Simulation summary

Calculations on gas-phase formation of a rearranged O2CH⁺ ion via e⁻ + SnCl3(O2CH) → SnCl3 + O2CH⁺ + 2e⁻ with CCSD(T)//ωB97X-D3(BJ) (remark: not checked against measurements) yield a thermodynamic threshold energy at 0 K of 11.26 eV. Calculations on the gas-phase dissociative ionization e⁻ + As(OH)(OiPr)2 → As(OH)(OiPr) + OiPr⁺ (rearranged) + 2 e⁻ with ωB97M-V//ωB97X-D3(BJ) (remark: not checked against measurements) yield a thermodynamic threshold energy at 0 K of 9.01 eV. Calculations on the MoCl4(NiPr2) + Cl⁺ + 2e⁻ channel in the electron ionization of gas-phase MoCl5(NiPr2) with r2SCAN-D4//ωB97X-D3(BJ) (remark: not checked against measurements) yield a thermodynamic threshold energy at 0 K of 14.29 eV. Calculations on the EI channel yielding rearranged C5HF6O2⁺ and neutral Pt(OH) from gas-phase Pt(OH)(C5HF6O2), with 2 electrons outgoing (hfac: hexafluoroacetylacetonato) with B2GP-PLYP-D3(BJ)//ωB97X-D3(BJ) (remark: not checked against measurements) yield a thermodynamic threshold energy at 0 K of 13.71 eV. Calculations on the gas-phase dissociative electron attachment e⁻ + FeCp(NH2) → Fe(NH2) + Cp⁻ with CCSD(T)//ωB97X-D3(BJ) (remark: not checked against measurements; a ground state's spin is unsure) yield a thermodynamic threshold energy at 0 K of 2.11 eV. With ωB97M-V//ωB97X-D3(BJ), we obtain for the gas-phase dissociative electron attachment e⁻ + YH(OiPr)2 → Y(OiPr)2⁻ + H (remark: not checked against measurements) a thermodynamic threshold energy at 0 K of 2.21 eV. With CCSD(T)//ωB97X-D3(BJ), we obtain for the gas-phase dissociative ionization e⁻ + BH(iPr)2 → B(iPr)2⁺ + H + 2 e⁻ (remark: not checked against measurements) a thermodynamic threshold energy at 0 K of 10.18 eV. Calculations on the gas-phase dissociative electron attachment e⁻ + ZrCl2(OiPr) → ZrCl(OiPr) + Cl⁻ with CCSD(T)//ωB97X-D3(BJ) (remark: not checked against measurements; a ground state's spin is unsure) yield a thermodynamic threshold energy at 0 K of 1.90 eV. With r2SCAN-D4//ωB97X-D3(BJ), we obtain for the gas-phase dissociative electron attachment e⁻ + BMe2(acac) → BMe(acac) + CH3⁻ (acac: acetylacetonato) (remark: not checked against measurements) a thermodynamic threshold energy at 0 K of 2.16 eV. With CCSD(T)//ωB97X-D3(BJ), we obtain for the gas-phase dissociative ionization e⁻ + GaBr3(SMe2) → GaBr2(SMe2) + Br⁺ + 2 e⁻ (remark: not checked against measurements) a thermodynamic threshold energy at 0 K of 15.46 eV. With PBE0-D3(BJ)//ωB97X-D3(BJ), we obtain for the gas-phase dissociative ionization e⁻ + Pt(C2Me2)(CO)2 → Pt(C2Me2)(CO)⁺ + CO + 2 e⁻ (C2Me2: 2-butyne) (remark: not checked against measurements) a thermodynamic threshold energy at 0 K of 9.49 eV. With CCSD(T)//ωB97X-D3(BJ), we obtain for the gas-phase dissociative ionization e⁻ + Hf(NMe2)(OH)3 → Hf(OH)3⁺ + NMe2 + 2 e⁻ (remark: not checked against measurements) a thermodynamic threshold energy at 0 K of 10.43 eV. With CCSD(T)//ωB97X-D3(BJ), we obtain for the SnF4⁺ + NH3 + 2e⁻ channel in electron ionization of gas-phase SnF4(NH3) (remark: not checked against measurements) a thermodynamic threshold energy at 0 K of 15.52 eV. Calculations on the gas-phase dissociative ionization e⁻ + MgCpPh → MgCp⁺ + Ph + 2 e⁻ with B2GP-PLYP-D3(BJ)//ωB97X-D3(BJ) (remark: not checked against measurements) yield a thermodynamic threshold energy at 0 K of 9.78 eV. Calculations on the gas-phase ion-pair formation e⁻ + Hf(NMe2)3(OSiH3) → Hf(NMe2)2(OSiH3)⁺ + NMe2⁻ + e⁻ with PBE0-D3(BJ)//ωB97X-D3(BJ) (remark: not checked against measurements) yield a thermodynamic threshold energy at 0 K of 9.20 eV. With PBE0-D3(BJ)//ωB97X-D3(BJ), we obtain for the gas-phase dissociative electron attachment e⁻ + Ni(OH)(hfac) → Ni(hfac) + OH⁻ (hfac: hexafluoroacetylacetonato) (remark: not checked against measurements) a thermodynamic threshold energy at 0 K of 1.76 eV. Calculations on the gas-phase dissociative ionization e⁻ + MnCp(CO)(SMe2) → Mn(CO)(SMe2)⁺ + Cp + 2 e⁻ with r2SCAN-D4//ωB97X-D3(BJ) (remark: not checked against measurements) yield a thermodynamic threshold energy at 0 K of 9.31 eV. Calculations on the gas-phase dissociative electron attachment e⁻ + SbH2(NEt2) → SbH(NEt2) + H⁻ with ωB97M-V//ωB97X-D3(BJ) (remark: not checked against measurements) yield a thermodynamic threshold energy at 0 K of 1.85 eV. With CCSD(T)//ωB97X-D3(BJ), we obtain for the HfCl2(NSi2H6) + Cl⁺ + 2e⁻ channel in the electron ionization of gas-phase HfCl3(NSi2H6) (remark: not checked against measurements) a thermodynamic threshold energy at 0 K of 18.17 eV. Calculations on the gas-phase dissociative ionization e⁻ + In(NH2)(NHtBu)2 → In(NH2)(NHtBu)⁺ + NHtBu + 2 e⁻ with PBE0-D3(BJ)//ωB97X-D3(BJ) (remark: not checked against measurements) yield a thermodynamic threshold energy at 0 K of 8.87 eV. With B2GP-PLYP-D3(BJ)//ωB97X-D3(BJ), we obtain for the gas-phase ion-pair formation e⁻ + MnCp(CO)2(PH3) → MnCp(CO)(PH3)⁻ + CO⁺ + e⁻ (remark: not checked against measurements; the double hybrid and the other functionals disagree; spin-contaminated) a thermodynamic threshold energy at 0 K of 16.69 eV. With B2GP-PLYP-D3(BJ)//ωB97X-D3(BJ), we obtain for the gas-phase dissociative ionization e⁻ + Sc(NH2)(OEt)2 → Sc(OEt)2⁺ + NH2 + 2 e⁻ (remark: not checked against measurements) a thermodynamic threshold energy at 0 K of 9.83 eV. Calculations on the gas-phase dissociative electron attachment e⁻ + Ti(C5Me5)H3 → Ti(C5Me5)H2⁻ + H with r2SCAN-D4//ωB97X-D3(BJ) (remark: not checked against measurements) yield a thermodynamic threshold energy at 0 K of 1.76 eV. With r2SCAN-D4//ωB97X-D3(BJ), we obtain for the gas-phase dissociative ionization e⁻ + PMe2(SMe) → PMe2 + SMe⁺ (rearranged) + 2 e⁻ (remark: not checked against measurements) a thermodynamic threshold energy at 0 K of 10.69 eV.